Calculated properties

r²SCAN gives HfCuSi (space group No. 62) an average volume per atom of 15 A^3/atom.
r²SCAN gives an isolated Cu solute atom in TmAu4 (space group No. 87) a solution energy of Cu of 0.32 eV, a solution energy of Cu at the solubility limit of 0.43 eV, a relaxation volume of the Cu solute of -9.2 Å³ and a heat of solution at saturation minus that from the element of 0.11 eV.
r2SCAN+rVV10 gives MgZr(BO3)2 (space group No. 148) a magnetic moment per atom of 0.0 Bohr magnetons per atom.
r²SCAN predicts that the (20-1) surface of Ag2Al2TeS3 (space group C2) has a surface energy per unit area of 0.4 J/m2.
GGA-PBEsol gives CsCaCo4P4 (space group P4/mmm) a compression modulus of 73 GPa.
a learned potential, harmonic, on a structure that the potential relaxed and DFT didn't predicts that FeAl15Sn8O32 (space group No. 1) has a lowest zone-center optical phonon frequency (MLIP, imaginary shown as negative) of 45 cm^-1, a highest Γ-point phonon frequency without LO-TO splitting (machine-learning potential) of 979 cm^-1, a lowest cell-doubling zone-boundary phonon frequency (MLIP, imaginary modes shown as negative) of 35 cm^-1, a frequency of the most unstable phonon mode with a machine-learned interatomic potential (negative, or 0 if all modes are stable) of 0 cm^-1, an upper limit of the phonon spectrum predicted by an ML potential of 989 cm^-1 and a mean phonon frequency ⟨ω⟩ (MLIP) of 421 cm^-1.
HSE06+D3 predicts that GeSb2S4 (space group R-3m) has a calculated E_gap of 0.6 eV.
r2SCAN+rVV10 gives Bi2OSe2 (space group No. 129) an E_form of -0.7 eV per atom.
r2SCAN, from the Fermi surface predicts that ErIrSn (space group No. 189) has a mean plasma energy ħω_p of 3.51 eV.
BEEF-vdW, on RPBE's structures predicts that C40 vanadium disilicide(0001) (slab: large) has an adsorption energy ΔE_ads of CH3 calculated with the BEEF-vdW functional of 0.47 eV.
HSE predicts that ScInTe3 (space group No. 36) has a calculated lowest direct bandgap of 1.27 eV.
As measured, ZnTe (F-43m) has a band gap of 2.3 eV (300 K). DD-RSH-CAM with spin-orbit coupling gives ZnTe (zinc telluride) a calculated E_gap of 2.5 eV.
RPA, on RPBE's structures predicts that the (20-1) surface of WAs2 (space group C2/m) (sites: 1) has a CO adsorption energy E_ads calculated within the random-phase approximation (RPA) of -0.68 eV.
r²SCAN predicts that Mg6AgGa5 (space group No. 65) has a magnetic moment per atom of 0.0 Bohr magnetons per atom.
the study of doping limits (r2SCAN+rVV10, against HSE06's band edges) gives AgIn2PSe2 (space group No. 119) a CBM energy minus n-type Fermi-level pinning energy of -0.11 eV and a p-type pinning level E_pin − E_VBM of 0.44 eV.
r²SCAN predicts that the (11-22) surface of BaYPd8B2 (space group P6/mmm) has an electron work function of 3.8 eV.
r2SCAN+rVV10 gives TaIn31Sn16S16 (space group No. 1) a D_calc of 5.28 g/cc, an energy relative to competing phases of 130 meV per atom and an energy of cohesion of 3.30 eV per atom.
r²SCAN predicts that Hf3AlN(130) (space group No. 63) (remark: on (130), next to Al and Hf) has a r2SCAN energy of H2 fragments coadsorbed on neighboring sites of -1.83 eV.
r²SCAN predicts that NiRh3Cd2 (space group No. 166) has an average volume per atom of 16 A^3/atom.
r²SCAN gives CaPtF6 (space group R-3) (gap: HSE06, wavelength: 589, thickness: 500) a calculated Kane energy at the minimum direct band gap of 0.00 eV.
r²SCAN predicts that an isolated Pb solute atom in Sc3Hf5N8 (space group No. 166) has a solution energy of Pb of 5.15 eV, a solution energy of Pb at the solubility limit of 5.15 eV and a relaxation volume of the Pb solute of 12.3 Å³.
DD-r2SCANH with spin-orbit coupling predicts that Sc3Ga5O12 (space group No. 8) has a calculated E_gap of 6.1 eV.
r2SCAN+rVV10 gives interstitial H in Zn4Te3Se (space group P-43m) a change in total magnetic moment of the cell on adding one H atom of 0.00 μB.
an estimate of Ce³⁺'s light (r2SCAN+U ΔSCF and a learned potential's force constants) predicts that Y(CO3)F (space group P-62c) has a predicted Stokes shift ΔS of the Ce³⁺ activator of 0.34 eV and an est. emission FWHM per band (Ce³⁺ doublet, 300 K) of 263 meV.